Simulation summary

HSE06+D3(BJ) run on VPtSe2Te2 (Cm), ↑↑↓ spin order finished: DOS within ~0.4 eV of EF = 0.203 states/eV per atom, spin polarization near the Fermi level = 3.61 %, largest local magnetic moment (spin contribution) = 1.284 Bohr magnetons, energy relative to the ferromagnetically initialized solution = 34.08 meV per V atom
LDA run on Cu3Co4Ni5 (Pmm2) finished: DOS within ~0.4 eV of EF = 1.380 states/eV per atom, spin polarization near the Fermi level = -57.66 %, largest local magnetic moment (spin contribution) = 1.636 Bohr magnetons
PBEsol run on Y2V2O7 (Fd-3m), (111) in-plane biaxial strain of +2.25% finished: DOS within ~0.4 eV of EF = 0.473 states/eV per atom, spin polarization near the Fermi level = 98.14 %, largest local magnetic moment (spin contribution) = 0.892 Bohr magnetons, strain-induced change in total energy = 10.86 meV atom⁻¹, mean in-plane stress σ∥ (positive = tensile) = 6.940 GPa
AM05 run on Pt6CoSi7 (P4/mmm) finished: DOS within ~0.4 eV of EF = 0.427 states/eV per atom
HISS run on Pd3PtNi6 (Pm), Pm ordering, 54% unlike pairs finished: DOS within ~0.4 eV of EF = 0.258 states/eV per atom, spin polarization near the Fermi level = -20.68 %, largest local magnetic moment (spin contribution) = 1.378 Bohr magnetons
r2SCAN run on Y5Sn3 (P63/mcm) finished: DOS within ~0.4 eV of EF = 0.580 states/eV per atom
r2SCAN run on ordered Ta2.5Nb2.5Mn (Pmm2), Pmm2 ordering, 52% unlike pairs finished: DOS within ~0.4 eV of EF = 0.971 states/eV per atom, configurational energy (Pmmm ordering taken as zero) = 5.830 meV atom⁻¹
LDA run on Mn2Cu9Sb (P4/mmm), at 1.5 gigapascals finished: DOS within ~0.4 eV of EF = 0.601 states/eV per atom, spin polarization near the Fermi level = -46.69 %, largest local magnetic moment (spin contribution) = 3.385 Bohr magnetons
r2SCAN run on Ta2IrNi8 (C2/m), (001) in-plane biaxial strain of +0.75% finished: DOS within ~0.4 eV of EF = 0.977 states/eV per atom, strain-induced change in total energy = 1.571 meV atom⁻¹, mean in-plane stress σ∥ (positive = tensile) = 2.758 GPa
r2SCAN run on Hf3Ta4TiSi4 (Amm2), -1% biaxial strain in the (001) plane finished: DOS within ~0.4 eV of EF = 0.499 states/eV per atom, strain-induced change in total energy = 3.996 meV atom⁻¹, mean in-plane stress σ∥ (positive = tensile) = -3.942 GPa
PBEsol run on Pb2CdSnTe4 (Imma), Imma order with 62% unlike pairs (remark: doubtful) finished: DOS within ~0.4 eV of EF = 0.153 states/eV per atom
PBEsol run on Sr2Cu2O5 (Pbam) finished: DOS within ~0.4 eV of EF = 0.560 states/eV per atom
r2SCAN run on TiNbMo14 (Cmmm), +1.5% uniaxial strain along [001] finished: DOS within ~0.4 eV of EF = 0.555 states/eV per atom, applied uniaxial stress (σ > 0 for tension) = 4.026 GPa
LDA run on ordered Cd2SnS0.5Te2.5 (P3m1), with the lattice vectors of Pb4Sn2STe5 finished: DOS within ~0.4 eV of EF = 0.206 states/eV per atom
LDA (VWN) run on Mg6RhPt5 (Cmmm), -4.5% axial strain in the [010] direction finished: DOS within ~0.4 eV of EF = 0.272 states/eV per atom
r²SCAN-L run on MoAl5 (P6322) finished: DOS within ~0.4 eV of EF = 0.192 states/eV per atom
r2SCAN run on Sc4Pd4SnPb (P4/mbm) finished: DOS within ~0.4 eV of EF = 0.480 states/eV per atom, configurational energy (P4/m ordering taken as zero) = 1.922 meV atom⁻¹
r²SCAN+D3(BJ) run on TiNb3Se8 (P-3m1) finished: DOS within ~0.4 eV of EF = 0.522 states/eV per atom
r²SCAN+SOC run on La4BiS7 (P-4m2), at 2 GPa finished: DOS within ~0.4 eV of EF = 0.217 states/eV per atom
r2SCAN run on MoCoPt6 (P4/mmm) (remark: not the ground state) finished: DOS within ~0.4 eV of EF = 0.878 states/eV per atom, largest local magnetic moment (spin contribution) = 2.093 Bohr magnetons
PBEsol run on ZrMn2Pd9 (P4/mmm), -1.2% axial strain in the [100] direction finished: DOS within ~0.4 eV of EF = 0.741 states/eV per atom, spin polarization near the Fermi level = 11.71 %, largest local magnetic moment (spin contribution) = 3.814 Bohr magnetons, strain-induced change in total energy = 0.854 meV atom⁻¹, applied uniaxial stress (σ > 0 for tension) = -1.551 GPa
HSE06 run on Y6Ir4AgAu (I4/mmm), with the lattice vectors of Y6Cu4AgAu finished: DOS within ~0.4 eV of EF = 0.517 states/eV per atom
LDA run on TaPt3Se8 (C2/m), +1.6% uniaxial strain along [001], other dimensions held finished: DOS within ~0.4 eV of EF = 0.311 states/eV per atom
GFN1-xTB (tight binding) run on Ti4SnSe10 (P-3m1) finished: DOS within ~0.4 eV of EF = 1.589 states/eV per atom